Simulation summary

According to GGA-PBEsol, Hf3InN4 [Pm-3m] has a DOS near E_F (about ±0.4 eV) of 0.275 states/eV per atom. At the GFN1-xTB (tight binding) level, Bi substituting for Nb in 1T-NbSe2 [P-3m1] (25% Bi) (remark: doubtful: it relaxed to a cell whose proportions differ from the given one's by over 8%) shows a DOS near E_F (about ±0.4 eV) of 1.191 states/eV per atom. According to GGA-PBE, P_Si (next to 2 C) in GeSi3C3Sn [Cm] (doped with 8.33% phosphorus) has a DOS near E_F (about ±0.4 eV) of 0.108 states/eV per atom. At the GGA-PBE level, CoNi2Si6 [P-3m1] shows a DOS near E_F (about ±0.4 eV) of 0.202 states/eV per atom. According to GGA-PBEsol, CoNiSi4 [P-1] has a DOS near E_F (about ±0.4 eV) of 0.184 states/eV per atom. At the GGA-PBEsol level, Si2CGe [P6_3mc] shows a DOS near E_F (about ±0.4 eV) of 0.200 states/eV per atom. According to GGA-PBEsol, VMoC [Cm] (under +1% of biaxial strain in the (11-20) plane) has a DOS near E_F (about ±0.4 eV) of 0.512 states/eV per atom. At the r2SCAN meta-GGA level, a neutral Pd-on-Hf antisite in Hf2Pd [I4/mmm] (27-atom cell) shows a DOS near E_F (about ±0.4 eV) of 0.702 states/eV per atom. At the optB86b-vdW level, As_Se in NbSSe [P-3m1] (1-in-8 replacement) shows a DOS near E_F (about ±0.4 eV) of 0.728 states/eV per atom. According to optB88-vdW, Bi_Se (site 1 of 3) in Hf4S2Se3Te3 [P3m1] (1-in-9 replacement) has a DOS near E_F (about ±0.4 eV) of 0.276 states/eV per atom. According to r2SCAN meta-GGA, HfTiMo2S4Te4 [P3m1] has a DOS near E_F (about ±0.4 eV) of 0.366 states/eV per atom. According to GGA-PBEsol, Zr_Ta in ordered Ta0.5Nb0.5Co3 [Fm-3m] (1-in-4 replacement) has a DOS near E_F (about ±0.4 eV) of 1.135 states/eV per atom. At the r2SCAN meta-GGA level, Pd4Si3Ge [Pm] shows a DOS near E_F (about ±0.4 eV) of 0.245 states/eV per atom. According to DFT-LDA, TaWS2Se2 [P3m1] has a DOS near E_F (about ±0.4 eV) of 0.367 states/eV per atom. According to GGA-PBEsol, ordered NiGe0.25Si0.75 [Pm] has a DOS near E_F (about ±0.4 eV) of 0.280 states/eV per atom. At the DFT-LDA level, neutral V_Hf in HfNbCN [R3m] (28-atom simulation cell) shows a DOS near E_F (about ±0.4 eV) of 0.259 states/eV per atom.